{"formula": "ZrSi2", "sg": "C2/c", "case": "Hf substituting for Zr, site fraction 1/10", "xc": "r2SCAN", "density of states within about 0.4 eV of the Fermi level [states/eV per atom]": 0.227}